Simulation summary

According to transition-state theory on r²SCAN+rVV10, the reaction [C2H2N3]* + Ru(EtCp)2 → EtCp* + [C2H2N3]Ru(EtCp) (Ru(EtCp)2 = bis(ethylcyclopentadienyl)ruthenium) at a full inhibitor layer of 1,2,4-triazole (bound by triazole + OH* → C2H2N3* + H2O; 3.4 per nm²) on a-SiO$_{2}$ (4.1 OH/nm²) (1.45 nm² cell, gas at 10 Pa) (remark: not checked against measurements; a higher saddle may lie on the way; from a constrained structure, not a true saddle; one patch of a glass that a learned potential made; the by-product is still bonded; the slab has a lower form; with estimated vibrations) has a log10 of the net rate per site in s⁻¹ at 150 °C, for this reaction in the absence of competing ones of -33.2, a log10 of the net rate per site in s⁻¹ at 250 °C, for this reaction in the absence of competing ones of -27.5 and a log10 of the net rate per site in s⁻¹ at 350 °C, for this reaction in the absence of competing ones of -23.6.
According to transition-state theory on HSE06-D3(BJ)//r²SCAN+rVV10, the reaction N-H* + Mo(NtBu)2(NMe2)2 → N-Mo(NtBu)2(NMe2)* + HNMe2 (Mo(NtBu)2(NMe2)2 = bis(tert-butylimido)bis(dimethylamido)molybdenum) at a full inhibitor layer of butanal (bound by butanal → C4H8O*; 0.9 per nm²) on non-crystalline Si$_{3}$N$_{4}$ with 4.3 surface NH$_{2}$ and 4.3 surface NH per square nanometer (1.16 nm² cell, gas at 10 Pa) (remark: not checked against measurements; crowded by its periodic images; its edge-sharing tetrahedra may be unusually reactive; one patch of a glass that a learned potential made; the slab has a lower form; with estimated vibrations) has a log10 of the net rate per site in s⁻¹ at 150 °C, for this reaction in the absence of competing ones of 1.5, a log10 of the net rate per site in s⁻¹ at 250 °C, for this reaction in the absence of competing ones of 0.4 and a log10 of the net rate per site in s⁻¹ at 350 °C, for this reaction in the absence of competing ones of -0.4.